Simulation summary

With HSE06 hybrid DFT, we obtain for the point defect B_N in BN in No. 216 (charge -1, spin 1/2, about C3v symmetry, nucleus: B with 4 B at 1.60 to 1.73 Å, part of the defect and with the most spin) (remark: in a test radical the isotropic part was over 25% off the all-electron value) a principal ¹¹B hyperfine coupling constant of smallest magnitude of -30.6 MHz, a middle ¹¹B hyperfine tensor eigenvalue (ordered by magnitude) of -30.6 MHz, a principal ¹¹B hyperfine coupling constant with the largest absolute value of 65.9 MHz and a part of the ¹¹B hyperfine constant a_iso due to core-electron spin polarization of -39.1 MHz.